formula; space group; case; functional; result
tetragonal Fe₃Pt₄Cu; P4/mmm, #123; -; HSE03; net moment 1.4 μB per atom
Fe5CoNi; Cm; -1.5% biaxial strain in the (100) plane; optB88-vdW; net moment 2.2 μB per atom
KNa4Br5; Immm; -; mBEEF; energy of formation -1.9 eV per atom
orthorhombic Nb₅Ir₇; Pmm2, #25; biaxially strained by +3.6% in the (001) plane; MS-PBEl; density of states within about 0.4 eV of the Fermi level 0.771 states/eV per atom